DFT results

* clean monoclinic HfO2(-111), ordered monolayer of the carboxylic acid C12H24O3 (R-COOH → RCOO* + H*, R = 11-hydroxyundecyl, H* on a surface anion), 1-molecule cell, 2.29 molecules/nm²: rev-vdW-DF2 (remark: this kind of calculation missed its lab check; such tilts were far too large) tilt angle of the tails relative to the surface normal 68 degrees
* amorphous TiO2 with 4.1 OH per nm², carrying the product of O-H* + Ru(EtCp)2 → O-Ru(EtCp)* + EtCpH, reaction Ru(EtCp)* + H2 → RuH* + EtCpH, 1.46 nm² cell: r2SCAN+rVV10 (remark: not checked against measurements; a lower path may exist; includes a rearrangement of the surface; one patch of a glass that a learned potential made; the adsorbed molecule has a nearly broken bond; the saddle may be that of another motion) energy barrier with respect to the adsorbed state 4.00 eV
* Ce(C2HO4)(H2O)7²⁺ (aq), capped square antiprismatic, doublet, ligand bound by 2 carboxyl O, protonated at carboxyl O; ligand, in any protonation state: oxalate: ωB97M-V/SMD//B3LYP-D4 with no outer waters lowest Wiberg bond index (WBI) among the Ce–carboxyl O bonds 0.24, maximum Ce–O(carboxyl) Wiberg bond index (WBI) 0.38, smallest WBI between Ce and a coordinated water molecule 0.28, highest WBI among the Ce–H2O bonds 0.30
* gas-phase reaction e + Ru(CO)4(PF3) → CO⁺ + Ru(CO)3(PF3) + 2e: B2GP-PLYP-D3(BJ)//ωB97X-D3(BJ) (remark: not checked against measurements) 0 K thermochemical threshold energy 15.60 eV
* W (110), bare, reaction Hf(OiPr)4 → Hf(OiPr)3* + OiPr* (Hf(OiPr)4 = tetraisopropoxohafnium), 1.48 nm² supercell: rev-vdW-DF2//r2SCAN+rVV10 (remark: r2SCAN+rVV10 missed its lab check on barriers; a lower path may exist) energy barrier with respect to the adsorbed state 0.49 eV, transition-state level, with the zero of energy at the separated reactants -2.90 eV
* CH3CCH3_ads → CH3CCH2_ads + H_ads on silicon-terminated NiSi2(111): r2SCAN+rVV10//rev-vdW-DF2 (remark: the same calculation in rev-vdW-DF2 missed its lab check) reaction barrier measured from the adsorbed reactant 0.40 eV
* amorphous InZnO_x (In/Zn = 1/2), H atom (neighbours Zn at 1.64 Å (which has 3 O), Zn at 1.73 Å (3 O); nearest O at 2.65 and 2.77 Å) at an O vacancy holding one H (charge 0; as H on metal; the missing O was bonded to 1 In and 3 Zn; nearest metals Zn at 2.0 Å, Zn at 2.2 Å, Zn at 2.3 Å, In at 2.4 Å and Zn at 2.7 Å): r²SCAN (remark: a learned potential made the glass; it may ionize in a larger cell; this form is never the stable one in HSE06) s-orbital spin population in the atom's PAW sphere 0.008 electrons
* a-In–Ga–Zn–O with cation ratio In:Ga:Zn = 3:1:1, O atom (neighbours Ga at 1.83 Å (which has 4 O), Zn at 1.86 Å (4 O), In at 2.04 Å (5 O); 3.11 Å from the defect) at an O vacancy (charge 0; the missing O was bonded to 1 In and 3 Zn; nearest metals In at 1.2 Å, Zn at 2.0 Å, Zn at 2.4 Å, Zn at 2.8 Å and Zn at 3.3 Å): LAK with a full core hole on r2SCAN geometries (remark: such values missed their lab check; a learned potential made the glass) ΔE_onset (O K-edge XAS, relative to the same atom without the defect) -0.31 eV, shift in the center of gravity of the O K-edge absorption relative to the same atom without the defect 0.19 eV